First-principles data

PBEsol gives GaInS3 (space group No. 161) a C13 of 49.29 GPa, a C33 of 123.1 GPa, a C44 of 16.26 GPa, a polycrystalline Poisson's ratio ν (Hill average) of 0.366, a longitudinal wave velocity of the polycrystalline aggregate of 4.951 km/s and a vt (polycrystal) of 2.279 km/s.

PW91 predicts that VGeSn (space group No. 43) has a mean density of states in a window of roughly ±0.2 eV centred on EF of 0.626 states/eV per atom, a spin polarization near the Fermi level of 31.20 % and a maximum local spin moment of 0.661 Bohr magnetons.

PET-OMat-S (machine-learned potential) predicts that ordered SnSe0.5Te0.5 (space group No. 123) has a ΔHf of -0.3 eV atom⁻¹.

LAK predicts that MnInBr3 (space group No. 160) (remark: not the ground state; doubtful) has an orientationally averaged effective hole mass (harmonic average) of 0.491 m_0.

PBE+D3(BJ) predicts that bismuth monoiodide (space group No. 225) has a mean density of states in a window of roughly ±0.2 eV centred on EF of 0.835 states/eV per atom, an avg. Fermi velocity vF of 10.32 10⁵ m/s and an E − E(C2/m) of 533.0 meV atom⁻¹.

PET-OMat-S+D3(BJ) (machine-learned potential) gives Be3B2O6 (space group No. 136) (uniaxially strained by -3% along [100]) a ΔE vs. the undeformed cell of 4.677 meV atom⁻¹ and a uniaxial stress σ (positive in tension) of -7.442 GPa.

r2SCAN predicts that an atomically thin sheet of ordered Ge0.5Sn0.5Se2 has an ionisation energy of 6.0 eV.

PBE gives Si6C5Ge (space group No. 8) a mean atomic volume of 12 Å3/atom.

PBE gives V2TiWO8 (space group No. 12) a shortest V–neighbor distance in the first coordination shell of 1.957 angstrom and a distance from vanadium to the furthest atom in its first coordination sphere of 2.011 angstrom.

r2SCAN gives CrAgNaO3 (space group No. 70) a maximum local spin moment of 2.830 Bohr magnetons.

CHGNet 0.3.0 (machine-learned potential) predicts that KCuZrS3 (space group Cmcm) (+1% biaxial strain in the (100) plane) has a mean atomic volume of 22 Å3/atom.

LDA gives SnGe2SiO8 (space group No. 35) an orientationally averaged effective hole mass (harmonic average) of 1.311 m_0, a GH of 137.9 GPa and a Hill-averaged Young's modulus of 350.2 GPa.

rev-vdW-DF2 predicts that Re3WTe8 (space group No. 44) has a theoretical density of 9.541 g/cc, a ⟨dNN⟩ of 2.696 angstrom, an a of 3.456 angstrom, a cell length b of 27.64 angstrom, a unit-cell parameter c of 6.426 angstrom and a mean bond length between the Re site and its 6 nearest neighbours of 2.706 angstrom.

PET-OMAD-S (machine-learned potential) gives RePt9 (space group P-6m2) (at 6 GPa) a mean atomic volume of 15 Å3/atom.

PBE+U predicts that LiFeAlF6 (space group P321) has a ΔHf of -3.3 eV atom⁻¹.

PBE+D3(BJ) gives MoTa3S7Se (space group No. 156) a theoretical bandgap energy of 0.0 eV.

PBE predicts that antifluorite sodium sulfide (space group No. 225) ((001) plane strained biaxially by +1%) has a static dielectric constant of 7. In the lab, unstrained Na2S (Fm-3m) shows a static permittivity of 5.

PBE predicts that Sn2Ge2SeS2Te (space group No. 1) has an effective mass of electrons of 0.42 m_0.

MACE-MPA-0 (machine-learned potential) predicts that ordered Sn0.25Si0.75C (space group No. 215) has an empirical-model Hv of 17.54 GPa, a longitudinal wave velocity of the polycrystalline aggregate of 8.637 km/s, a vt (polycrystal) of 5.121 km/s and a θD from elastic constants of 742.4 K.

r2SCAN predicts that NiPtCoFe3 (space group No. 99) has a mean density of states in a window of roughly ±0.2 eV centred on EF of 0.917 states/eV per atom, a spin polarization near the Fermi level of -70.84 % and a maximum local spin moment of 3.191 Bohr magnetons.

HSE06@PBE gives K2NaAlF6 (space group Fm-3m) (+1% biaxial strain in the (110) plane) a theoretical bandgap energy of 9.3 eV.

WC+SOC gives face-centered cubic palladium a density of states at the Fermi energy of 2.512 states/eV per atom and an avg. Fermi velocity vF of 2.505 10⁵ m/s.

PET-OMat-S (machine-learned potential) gives α-PbO2-type germanium dioxide an E − E(P3221) of 38.17 meV atom⁻¹.

PBEsol gives BaHfInSi2 (space group Cmmm) a mean density of states in a window of roughly ±0.2 eV centred on EF of 0.399 states/eV per atom.